First-principles data

InGeTe3 in R-3 (temperature: 600, bands: hse06, carriers: holes, doping: 19) was studied in perturbation theory (r2SCAN), where its electronic dielectric constant supplied to AMSET equals 11.8.
Within perturbation theory (r2SCAN), CdBe4Te5 in I-4m2 is found to have an electronic dielectric constant supplied to AMSET of 7.1.
Within perturbation theory (r2SCAN), Cu2CdSiTe2Se2 in C2 (temperature: 300, bands: hse06, carriers: holes, doping: 19) is found to have an electronic dielectric constant supplied to AMSET of 9.7.
BaSiN2 in Cmce was studied in perturbation theory (r2SCAN), where its electronic dielectric constant supplied to AMSET equals 4.9.
Within perturbation theory (r2SCAN), Y3InSe6 in R3 is found to have an electronic dielectric constant supplied to AMSET of 7.2.
Within perturbation theory (r2SCAN), BaIn2As2 in P2/m (temperature: 300, bands: hse06, carriers: electrons, doping: 18) is found to have an electronic dielectric constant supplied to AMSET of 12.1.
Ba2CuScO4 in P4/mmm was studied in perturbation theory (r2SCAN+U), where its electronic dielectric constant supplied to AMSET equals 4.3.
Within perturbation theory (r2SCAN), Ba2SrUO6 in P21/c is found to have an electronic dielectric constant supplied to AMSET of 3.9.
Within perturbation theory (r2SCAN), CuGa5Te8 in P-42m is found to have an electronic dielectric constant supplied to AMSET of 10.7.
Within perturbation theory (r2SCAN), ZnInON in Pca21 is found to have an electronic dielectric constant supplied to AMSET of 6.7.
Within perturbation theory (r2SCAN), Si2TeS2 in Cc is found to have an electronic dielectric constant supplied to AMSET of 6.0.
Within perturbation theory (r2SCAN), RuAsTe in P21/c is found to have an electronic dielectric constant supplied to AMSET of 17.9.
Within perturbation theory (r2SCAN), Sc3InS6 in I41/amd (temperature: 600, bands: hse06, carriers: electrons, doping: 19) is found to have an electronic dielectric constant supplied to AMSET of 6.3.
Within perturbation theory (r2SCAN), Ba3(CO3)Cl4 in Pnma is found to have an electronic dielectric constant supplied to AMSET of 3.0.
Within perturbation theory (r2SCAN), orthorhombic LaBO3 is found to have an electronic dielectric constant supplied to AMSET of 3.6.
Within perturbation theory (r2SCAN), BaSe2S in P-421m is found to have an electronic dielectric constant supplied to AMSET of 6.4.